DFT results

According to HSE06, Cd4S3Se (No. 139) (uniaxially strained by +2% along [100]) has an atomic volume of 21.1 A^3/atom.
At the r2SCAN level, La2PSe (P4/mmm) shows an intrinsic resistivity at 300 K of 19.4 μΩ cm.
At the PBEsol level, RbLiZrF6 (No. 149) shows an atomic volume of 17.2 A^3/atom.
According to PBEsol, Hf5Au (No. 65) has a Debye temperature from elastic constants of 192.8 K.
According to r2SCAN, AlGa3P2Sb2 (No. 5) (-3% biaxial strain in (100), no Poisson relaxation) has a static dielectric constant of 12.5.
According to PBEsol, CsKRb2Li4Te4 (I4mm) (+0.75% biaxial strain in the (001) plane) (remark: without LO-TO splitting) has a highest optical phonon frequency at Γ of 317 1/cm.
According to HSE06, Ti2Ta2C3 (No. 12) has an E_form of -0.94 eV per atom.
At the r2SCAN level, HfTe (No. 187) shows a C33 of 207.2 GPa, a C44 of 108.5 GPa, a Voigt-Reuss-Hill Poisson ratio ν_VRH of 0.262, a longitudinal sound speed in the polycrystalline material of 4.195 km s⁻¹, a S-wave velocity of the polycrystalline material of 2.382 km s⁻¹ and a Debye temperature from elastic constants of 275.8 K.